antipolar orthorhombic (Pbca) ZrO2 doped with 12.5 cat.% Nd, charge-compensated by oxygen vacancies on 3.12% of the O sites, cell and ions relaxed to zero stress, single Zr28Nd4O62 SQS cell by r2SCAN+rVV10 → effective coordination number of Nd 7.1, mean bond length of Nd 2.383 Å, effective coordination number of Zr 6.5, mean bond length of Zr 2.143 Å, effective coordination number of O 3.3, mean bond length of O 2.158 Å
ZrO2 in the tetragonal P42/nmc structure with Nd replacing 18.8% of the cations, charge-balanced by vacancies on 4.69% of the O sites, cell and ions relaxed to zero stress, single Zr26Nd6O61 SQS cell by r2SCAN+rVV10 (remark: the tetragonal cell is distorted, and is tetragonal only on average; nearer to cubic than to tetragonal) → effective coordination number of Nd 7.4, mean bond length of Nd 2.406 Å, effective coordination number of Zr 6.6, mean bond length of Zr 2.151 Å, effective coordination number of O 3.4, mean bond length of O 2.177 Å
monoclinic (P21/c) HfO2 with Nd on 6.25% of the cation sites and compensating vacancies on 1.56% of the O sites, clamped to the polar phase's (001) plane at +2% biaxial strain, in its own lowest orientation, one quasi-random Hf30Nd2O63 cell by r2SCAN+rVV10 → effective coordination number of Nd 6.2, mean bond length of Nd 2.309 Å, effective coordination number of Hf 6.6, mean bond length of Hf 2.123 Å, effective coordination number of O 3.4, mean bond length of O 2.131 Å
Nd-doped monoclinic HfO2 (P21/c) with Nd on 6.25% of cation sites and charge-compensating vacancies on 1.56% of O sites, cell and ions relaxed to zero stress, single Hf30Nd2O63 SQS cell by r2SCAN+rVV10 → effective coordination number of Nd 6.2, mean bond length of Nd 2.315 Å, effective coordination number of Hf 6.6, mean bond length of Hf 2.126 Å, effective coordination number of O 3.4, mean bond length of O 2.133 Å
ZrO2 (polar orthorhombic Pca2₁) doped with Nd on 6.25% of the cation sublattice and charge-balanced by vacancies on 1.56% of O sites, (001) film, biaxial strain ε = +2%, one quasi-random cation arrangement in a Zr30Nd2O63 cell by r2SCAN+rVV10 → effective coordination number of Nd 6.5, mean bond length of Nd 2.367 Å, effective coordination number of Zr 6.4, mean bond length of Zr 2.152 Å, effective coordination number of O 3.3, mean bond length of O 2.159 Å